DFT results

- amorphous Ga-Zn mixed oxide with a molar Ga-to-Zn ratio of 1:1, O atom (neighbours Ga at 1.85 Å (which has 4 O), Ga at 1.96 Å (5 O), Zn at 2.01 Å (4 O), Ga at 2.18 Å (5 O)), defect-free, melt-quenched sample 5: r²SCAN (remark: not checked against measurements; a learned potential made the glass) initial-state O 1s core-level binding energy shift relative to the O average in the defect-free film 0.33 eV